Q: What does RPBE on r2SCAN+rVV10 geometries give for Y single atom + V_Te(top) in free-standing 1H-MoTe₂ monolayer (remark: the same calculation in r2SCAN+rVV10 missed its lab check; the highest hop lies on one face, not in the crossing)?
A: The energy relative to the free atom (at the transition state for passing through) is -1.44 eV and the energy relative to an adatom on the pristine sheet (at the transition state for passing through) is -0.13 eV.

Q: What does RPBE on r2SCAN+rVV10 geometries give for Pb adatom on freestanding 1T-PtSe₂ (monolayer) with an isolated Pt vacancy (remark: the same calculation in r2SCAN+rVV10 missed its lab check; the atom pulls one of the sheet's from its place)?
A: The energy relative to the free atom (at the transition state for passing through) is -1.76 eV and the energy relative to an adatom on the pristine sheet (at the transition state for passing through) is -0.75 eV.

Task: estimate the RPBE-D3(0) on r2SCAN+rVV10 geometries result for single Br atom on free-standing h-BN (monolayer), four-atom vacancy of one N and its three neighbours, 6 rim–H terminations (remark: r2SCAN+rVV10 missed the one such barrier measured; partly strain, at r2SCAN+rVV10's lattice constant).
Answer: energy relative to the free atom (at the transition state for passing through) 1.08 eV, energy relative to ½ Br2 (at the transition state for passing through) 2.19 eV and energy relative to an adatom on the pristine sheet (at the transition state for passing through) 1.56 eV

Q: What does r2SCAN+rVV10 give for one F atom on free-standing graphene with a trivacancy (remark: not checked against measurements; roughly relaxed, and needn't be a minimum or a saddle)?
A: The energy relative to the free atom (held at the neck of the widest channel) is -4.30 eV.

Task: estimate the r2SCAN+rVV10 result for one C atom on free-standing graphene with a trivacancy (remark: not checked against measurements; roughly relaxed, and needn't be a minimum or a saddle).
Answer: energy relative to the free atom (held at the neck of the widest channel) -6.57 eV

Q: What does rev-vdW-DF2 on r2SCAN+rVV10 geometries give for free-standing monolayer 1H-MoS₂ at 2% biaxial tension with two S vacancies, one in each face and as close as possible, plus one adsorbed Cr atom (remark: the same calculation in r2SCAN+rVV10 missed its lab check; the top is a crossing of two electronic states)?
A: The energy relative to the free atom (at the transition state for passing through) is -1.34 eV and the energy relative to an adatom on the pristine sheet (at the transition state for passing through) is 0.11 eV.

Q: What does rev-vdW-DF2 on r2SCAN+rVV10 geometries give for one O atom on free-standing graphene with a six-atom hole (one ring) whose 6 rim atoms each carry one F (remark: r2SCAN+rVV10 missed the one such barrier measured; partly strain, at r2SCAN+rVV10's lattice constant)?
A: The energy relative to the free atom (at the transition state for passing through) is -2.08 eV, the energy relative to ½ O2 (at the transition state for passing through) is 0.99 eV and the energy relative to an adatom on the pristine sheet (at the transition state for passing through) is 0.10 eV.